First-principles data

Formula & Space group & Method & Result \\
\hline
barium tetratitanate & Pmmn & DFT (r2SCAN) & average vibrational frequency of the barium atoms 69 cm-1; average vibrational frequency of the titanium atoms 320 cm-1; average vibrational frequency of the oxygen atoms 423 cm-1 \\
vanadium tetraphosphide & C2/c & DFT (r2SCAN) & average vibrational frequency of the vanadium atoms 249 cm-1; average vibrational frequency of the phosphorus atoms 322 cm-1 \\
CaH$_{2}$O$_{12}$P$_{4}$ & P2$_{1}$/c & DFT (r2SCAN) & average vibrational frequency of the calcium atoms 225 cm-1; average vibrational frequency of the hydrogen atoms 1540 cm-1; average vibrational frequency of the phosphorus atoms 636 cm-1; average vibrational frequency of the oxygen atoms 524 cm-1 \\
MgMn2O4 & I41/a & r²SCAN+U & average vibrational frequency of the magnesium atoms 333 cm-1; average vibrational frequency of the manganese atoms 281 cm-1; average vibrational frequency of the oxygen atoms 443 cm-1 \\
O$_{12}$V$_{5}$ & C2 & r²SCAN+U & average vibrational frequency of the vanadium atoms 366 cm-1; average vibrational frequency of the oxygen atoms 429 cm-1 \\
ordered Mg$_{0.75}$Zn$_{0.25}$O & Pm-3m & DFT (r2SCAN) & average vibrational frequency of the magnesium atoms 341 cm-1; average vibrational frequency of the zinc atoms 189 cm-1; average vibrational frequency of the oxygen atoms 429 cm-1 \\
Dy3CuSnSe7 & P63 & DFT (r2SCAN) & average vibrational frequency of the dysprosium atoms 90 cm-1; average vibrational frequency of the copper atoms 133 cm-1; average vibrational frequency of the tin atoms 148 cm-1; average vibrational frequency of the selenium atoms 144 cm-1 \\
Cr$_{2}$O$_{6}$ScV & R3 & r²SCAN+U & average vibrational frequency of the scandium atoms 286 cm-1; average vibrational frequency of the chromium atoms 311 cm-1; average vibrational frequency of the vanadium atoms 285 cm-1; average vibrational frequency of the oxygen atoms 462 cm-1 \\
BaLaTe$_{4}$ & C2/m & r²SCAN+rVV10 & average vibrational frequency of the barium atoms 81 cm-1; average vibrational frequency of the lanthanum atoms 101 cm-1; average vibrational frequency of the tellurium atoms 86 cm-1 \\
Mn$_{3}$S$_{6}$Ti & R3 & DFT (r2SCAN) & average vibrational frequency of the manganese atoms 169 cm-1; average vibrational frequency of the titanium atoms 180 cm-1; average vibrational frequency of the sulfur atoms 219 cm-1 \\
BaH$_{6}$IrNa & F-43m & DFT (r2SCAN) & average vibrational frequency of the sodium atoms 112 cm-1; average vibrational frequency of the barium atoms 100 cm-1; average vibrational frequency of the iridium atoms 109 cm-1; average vibrational frequency of the hydrogen atoms 1108 cm-1 \\
platinum ditelluride & P-3m1 & r²SCAN+rVV10 & average vibrational frequency of the platinum atoms 121 cm-1; average vibrational frequency of the tellurium atoms 123 cm-1 \\
lithium scandium tetrafluoride & I4$_{1}$/a & DFT (r2SCAN) & average vibrational frequency of the lithium atoms 419 cm-1; average vibrational frequency of the scandium atoms 287 cm-1; average vibrational frequency of the fluorine atoms 307 cm-1 \\
double perovskite bismuth iron chromium oxide & - & r²SCAN+U & average vibrational frequency of the bismuth atoms 98 cm-1; average vibrational frequency of the iron atoms 243 cm-1; average vibrational frequency of the chromium atoms 308 cm-1; average vibrational frequency of the oxygen atoms 390 cm-1 \\
LiO$_{8}$ & R-3m & r²SCAN+rVV10 & centroid of the phonon DOS 371 cm-1; Debye characteristic temperature from the first moment of the phonon spectrum 712 K; largest frequency gap in the phonon band structure 875 cm-1; zero-point vibrational energy (ZPVE) 69.0 meV/atom; constant-volume specific heat capacity at 298 K 1.32 J/g·K \\
O$_{6}$ScTeY & P-31c & DFT (r2SCAN) & average vibrational frequency of the yttrium atoms 168 cm-1; average vibrational frequency of the scandium atoms 291 cm-1; average vibrational frequency of the tellurium atoms 259 cm-1; average vibrational frequency of the oxygen atoms 452 cm-1 \\